Calculated properties

* Rh substituting for one Si atom in the outermost atomic layer of Si-terminated NbSi$_2$(10$\bar{1}$2), Rh shifts off the site during geometry optimization: rev-vdW-DF2 (remark: metastable, as the impurity lies lower away from the site) vertical offset of Rh above the highest atoms of the clean substrate 0.11 Å, deviation of the rhodium atom from the regular lattice position 1.42 Å, d$_{min}$(Rh–Si) 2.29 Å, d$_{min}$(Rh–Nb) 2.64 Å, Rh Bader charge -1.06 e, Δr$_{max}$ (host atoms) 0.40 Å